DFT results

Crystal, Space group, Theory, Result
thorium plutonium chloride ThPuCl6, R-3, r2SCAN+rVV10, Pu-projected spin moment magnitude from a calculation with spin-orbit coupling 5.16 Bohr magnetons; total spin magnetic moment with spin-orbit coupling 5.83 μB per formula unit
Eu-Ga compound EuGa2, Imma, r2SCAN, elastic stiffness C11 96.0 GPa; elastic stiffness C12 29.5 GPa; elastic stiffness C13 44.7 GPa; elastic stiffness C22 89.9 GPa; elastic stiffness C23 41.0 GPa; elastic stiffness C33 82.4 GPa
potassium dibromotetranitroplatinate(IV), P2_1/c, r2SCAN, "3p-projected electron count per K site in the occupied bands 6.0; potassium 3p band centre (filled states only, valence band top at zero) -11.54 eV; 5d-projected electron count per Pt site in the occupied bands 8.3; platinum 5d band centre (filled states only, valence band top at zero) -3.42 eV; 2p-projected electron count per N site in the occupied bands 2.5; nitrogen 2p band centre (filled states only, valence band top at zero) -7.56 eV"
Na2Ni2PaS4, C2/m, r2SCAN shifted to the HSE06 gap, principal refractive index at 589 nm (axis inclined 12° to c) 2.67; n(589 nm) at 10° from the b axis 3.18; refractive index at 589 nm for light polarized at 15° to a 3.35
InGeF5, Immm, r2SCAN, calculated hydrostatic deformation potential of the gap (dE_g/dlnV) 4.35 eV; calculated volume deformation potential of the minimum direct band gap 1.37 eV
scandium manganese antimonide Sc6MnSb2, P-62m, r2SCAN, compression modulus 68 GPa
BaCaMo2O8, I-4m2, r2SCAN, "5p-projected electron count per Ba site in the occupied bands 5.9; barium 5p band centre (filled states only, valence band top at zero) -8.99 eV; 4d-projected electron count per Mo site in the occupied bands 3.4; molybdenum 4d band centre (filled states only, valence band top at zero) -3.21 eV; 2p-projected electron count per O site in the occupied bands 4.9; oxygen 2p band centre (filled states only, valence band top at zero) -1.51 eV"
actinium magnesium niobium oxide Ac2MgNbO6, P2_1/c, r2SCAN, net magnetization 0.10 μB/atom
Fe2Rh6B, Fm-3m, r2SCAN, m(Fe) 3.56 Bohr magnetons; m(Rh) 0.36 Bohr magnetons
Sc3Zr2NbN6, C2/m, r2SCAN, "abs. cross section per particle volume (small sphere in water, 400–700 nm) 43 μm²/μm³; abs. cross section per particle volume (small sphere in water, 700–1350 nm) 4.6 μm²/μm³"
rubidium silver zinc selenide RbAgZnSe2, Cmme, r2SCAN+rVV10, EFG tensor eigenvalue V_zz for Zn 1.41 ×10²¹ V/m²; Zn-site field-gradient asymmetry parameter 0.87; magnitude of e²qQ/h at the Zn site 4.17 MHz; position of the highest-frequency peak in the zinc NQR spectrum 1.13 MHz; EFG tensor eigenvalue V_zz for Se 6.25 ×10²¹ V/m²; Se-site field-gradient asymmetry parameter 0.71
Y-Ti-Zn compound YTiZn2, P4/mmm, r2SCAN, maximum spin moment within an atomic sphere 0.78 Bohr magnetons